Q: What does DFT (r2SCAN) give for Os at the Ti position in Al₃Ti (I4/mmm) (remark: not checked against measurements)?
A: The solution energy (against bulk Os and bulk Ti) is 0.52 eV.

Q: What does collision-limit rate theory on PBE0-D3(BJ)//ωB97X-D3(BJ) give for the gas-phase reaction ScBr₃ + H₂O₂ → Sc(OOH)Br₂ + HBr (remark: the same calculation in ωB97M-V missed its lab check on rates; no saddle was found, and the real rate may be far lower)?
A: The log10 of an upper bound on the rate constant in cm³ molecule⁻¹ s⁻¹ (100 °C, high-pressure limit) is -9.4, the log10 of an upper bound on the rate constant in cm³ molecule⁻¹ s⁻¹ (200 °C, high-pressure limit) is -9.4, the log10 of an upper bound on the rate constant in cm³ molecule⁻¹ s⁻¹ (300 °C, high-pressure limit) is -9.4 and the log10 of an upper bound on the rate constant in cm³ molecule⁻¹ s⁻¹ (400 °C, high-pressure limit) is -9.4.

Q: What does optB88-vdW//rev-vdW-DF2 give for Ti(CH₃CH(CH₂)O)* → Ti* + CH₃CH(CH₂)O* on Ti₅Si₃(0001) (mixed Si/Ti termination) (remark: the same calculation in rev-vdW-DF2 missed its lab check; the barrier may be too low, as DFT didn't follow the whole path)?
A: The activation barrier from the adsorbed reactant is 1.37 eV.

Q: What does hybrid DFT (HSE06) give for a complex of La at the Hf position and F at the O position in baddeleyite-type HfO₂ (charge -1, spin 1/2, on the O site with 3 Hf at a mean 2.08 Å, about C1 symmetry, nucleus: La with 6 O at 2.22 to 2.43 Å and 1 F at 2.34 Å, part of the defect, 4.23 Å from the atom with the most spin) (remark: hardly checked against measurements for such a metal; this charge is never the stable one; the isotropic part lacks core polarization)?
A: The isotropic ¹³⁹La hyperfine coupling a is -0.39 MHz and the axial ¹³⁹La hyperfine coupling b (A∥ = a + 2b) is 0.14 MHz.

Task: estimate the DFT (r2SCAN) result for V_O + H near the interface of a-ZrO₂ on a-Al₂O₃ (0.1 Å into the a-Al₂O₃ from interface 1) (remark: one site in one model; includes a wider rearrangement of the stack; a lower structure may be missing; the passivant doesn't stay bonded at the defect; its depth differs with its charge; not checked against measurements).
Answer: binding energy (positive if bound) relative to a free H atom (Fermi level at the VBM of amorphous ZrO2) 4.87 eV and binding energy (positive if bound) relative to a free H atom (Fermi level at mid-gap of amorphous ZrO2) 2.88 eV

Task: estimate the hybrid DFT (HSE06) result for Ba at the Zr position in monoclinic O₂Zr (charge -1, spin 1/2, about C1 symmetry, nucleus: Ba with 8 O at 2.39 to 3.28 Å, part of the defect, 4.45 Å from the atom with the most spin) (remark: this charge is never the stable one).
Answer: quadrupole coupling eQVzz/h of ¹³⁷Ba -114 MHz, field-gradient asymmetry η 0.70, net spin on the atom (in its Voronoi cell) 0.022 electrons, net s spin on the atom (in its PAW sphere) 0.002 electrons, net p spin on the atom (in its PAW sphere) 0.015 electrons and net d spin on the atom (in its PAW sphere) 0.008 electrons

Task: estimate the r2SCAN ΔSCF result for the nearest metal to an H on metal at an O vacancy holding one H (charge -1; with two electrons trapped on metals) in amorphous indium gallium zinc oxide with an atomic ratio of In:Ga:Zn = 2:1:2 (remark: not checked against measurements; a learned potential made the glass; without the cell's charged background, about 0.2 eV higher per unit of positive charge; most sites may ionize in a larger cell; some sites aren't minima in HSE06; some sites include a lasting rearrangement of the glass; most sites are probably less stable than at charge +1).
Answer: core-level In 3d binding-energy shift (relative to its element's mean in the defect-free film, mean over 10 sites where that is In) -0.11 eV, core-level In 3d binding-energy shift (relative to its element's mean in the defect-free film, lowest of 10 sites where that is In) -0.39 eV, core-level In 3d binding-energy shift (relative to its element's mean in the defect-free film, highest of 10 sites where that is In) 0.19 eV, core-level In 3d binding-energy shift (relative to its element's mean in the defect-free film, mean over the 3 sites where it's bonded to 4 O and 1 H) -0.15 eV and core-level In 3d binding-energy shift (relative to its element's mean in the defect-free film, mean over the 7 sites where it's bonded to 5 O and 1 H) -0.09 eV

Q: What does rev-vdW-DF2//r2SCAN+rVV10 give for the etch step *ZnCl + HCl(g) → *ZnCl-Cl + H (on 1 S) (HCl splitting its H-Cl bond; once the site has reacted with 1 HCl) on bare zinc-blende ZnS(110) (1.22 nm² cell) (remark: not checked against measurements; other bonds change too)?
A: The energy of the same dissociation (from the separated reactants to its lowest product found, which may be bonded otherwise than in the equation) is -0.42 eV.